Calculated properties

formula & space group & method & result & observed \\
\hline
uranium tungsten boride (UWB$_{4}$) & #65 & r²SCAN & D$_{calc}$ 12.17 g cm⁻³; energy relative to competing phases -17 meV/atom; crystal binding energy relative to isolated atoms 6.91 eV per atom; density of states at the Fermi level 0.38 per eV per atom & - \\
LiZnGaP2 & P-4m2 & r2SCAN+rVV10 & D$_{calc}$ 3.94 g cm⁻³; energy relative to competing phases 79 meV/atom; crystal binding energy relative to isolated atoms 3.20 eV per atom & - \\
YCr$_{3}$B$_{3}$O$_{9}$ & #155 & PBE & D$_{calc}$ 3.56 g cm⁻³; energy relative to competing phases 125 meV/atom; crystal binding energy relative to isolated atoms 6.17 eV per atom & - \\
lithium manganese oxide (LiMn$_{4}$O$_{8}$) & #8 & r2SCAN+U & D$_{calc}$ 4.18 g cm⁻³ & - \\
MnRb$_{2}$GeCl$_{6}$ & #225 & HSE06 & D$_{calc}$ 3.05 g cm⁻³ & - \\
Li2GeO3 & P21/c & r²SCAN & D$_{calc}$ 3.48 g cm⁻³; crystal binding energy relative to isolated atoms 4.71 eV per atom & Li2GeO3 (Cmc21): density = 3.53 g/cm³ (294 K) \\
intermetallic SrCd$_{2}$ & #74 & r²SCAN & D$_{calc}$ 5.96 g cm⁻³; crystal binding energy relative to isolated atoms 1.69 eV per atom; density of states at the Fermi level 0.60 per eV per atom & - \\
potassium thallium molybdenum fluoride (KTl$_{2}$MoF$_{6}$) & #225 & r2SCAN+U & D$_{calc}$ 5.89 g cm⁻³; energy relative to competing phases 9 meV/atom & density = 6 g/cm³ (elpasolite, powder) \\
strontium lanthanum titanium oxide (Sr$_{2}$LaTi$_{2}$O$_{7}$) & #107 & r²SCAN & D$_{calc}$ 5.55 g cm⁻³; energy relative to competing phases -1 meV/atom; crystal binding energy relative to isolated atoms 6.50 eV per atom; density of states at the Fermi level 0.16 per eV per atom & - \\
Ca$_{2}$SrPN & #62 & r²SCAN & D$_{calc}$ 3.14 g cm⁻³; crystal binding energy relative to isolated atoms 3.99 eV per atom & - \\
cesium silver bromide (CsAgBr$_{3}$) & #36 & r²SCAN & D$_{calc}$ 4.80 g cm⁻³; energy relative to competing phases 17 meV/atom; crystal binding energy relative to isolated atoms 2.59 eV per atom; density of states at the Fermi level 0.10 per eV per atom & - \\
Li2MnTeO6 & P-31c & r²SCAN & D$_{calc}$ 4.72 g cm⁻³; energy relative to competing phases -37 meV/atom; crystal binding energy relative to isolated atoms 4.38 eV per atom & - \\
intermetallic K$_{2}$Pt$_{3}$Au & #63 & r²SCAN & D$_{calc}$ 11.74 g cm⁻³; crystal binding energy relative to isolated atoms 3.91 eV per atom; density of states at the Fermi level 0.51 per eV per atom & - \\
Sc4Ru7SiAs5 & Amm2 & r²SCAN & D$_{calc}$ 8.11 g cm⁻³; energy relative to competing phases 27 meV/atom; crystal binding energy relative to isolated atoms 5.53 eV per atom; density of states at the Fermi level 0.34 per eV per atom & - \\
B$_{2}$C$_{13}$N$_{2}$ & #7 & r2SCAN+rVV10 & D$_{calc}$ 2.29 g cm⁻³; energy relative to competing phases 34 meV/atom; crystal binding energy relative to isolated atoms 7.50 eV per atom & - \\
ZrMnBe & Imma & r2SCAN+rVV10 & D$_{calc}$ 5.72 g cm⁻³; energy relative to competing phases 78 meV/atom; crystal binding energy relative to isolated atoms 4.56 eV per atom; density of states at the Fermi level 0.57 per eV per atom & - \\